{"compound": "Ti3Co", "space_group": "Cmcm", "system": "neutral O interstitial, 24-atom cell", "method": "PBEsol", "average DOS within approximately ±0.4 eV of the Fermi level [states/eV per atom]": 1.172}
{"compound": "In5AlAs6", "space_group": "R3", "system": "neutral As vacancy (site 4 of 4), 48-atom cell, from the pure elements", "method": "r2SCAN", "remark": "doubtful", "E_form [eV]": 2.97}
{"compound": "Mg3 O14 P2 Pb3 Te1", "space_group": "P321, #150", "system": "nitrogen on the oxygen site (N_O) (site 3 of 3), substitution level 1/28", "method": "HSE06", "substitution energy E_sub [eV]": 5.11}
{"compound": "MgY2Ni9", "space_group": "C2/m", "system": "Hf substituting for Y, 1 in 6", "method": "PBEsol", "average DOS within approximately ±0.4 eV of the Fermi level [states/eV per atom]": 0.984, "electron spin polarization in an energy window around E_F [%]": -18.18, "total magnetic moment per cell [μB]": 5.057, "largest atomic spin magnetic moment [μB]": 0.307}
{"compound": "Ba1 O5 Rh1 Sr2", "space_group": "Immm, #71", "method": "r2SCAN", "average DOS within approximately ±0.4 eV of the Fermi level [states/eV per atom]": 0.315, "electron spin polarization in an energy window around E_F [%]": -43.17, "largest atomic spin magnetic moment [μB]": 0.569}
{"compound": "ordered Sn0.25Si0.25Ge0.5", "space_group": "Pmc21, #26", "system": "(010) surface plane, 21.3 Å thick hydrogen-passivated film", "method": "vdW-DF2", "ionisation energy [eV]": 4.42}
{"compound": "Y2PtNi3Si4", "space_group": "P-4m2", "system": "neutral Y vacancy, 30-atom cell", "method": "r2SCAN", "average DOS within approximately ±0.4 eV of the Fermi level [states/eV per atom]": 0.466}
{"compound": "monoclinic Nb6C5", "space_group": "C2/m", "system": "In substituting for Nb (site 1 of 2), 1 in 18", "method": "r²SCAN+SOC", "average DOS within approximately ±0.4 eV of the Fermi level [states/eV per atom]": 0.317}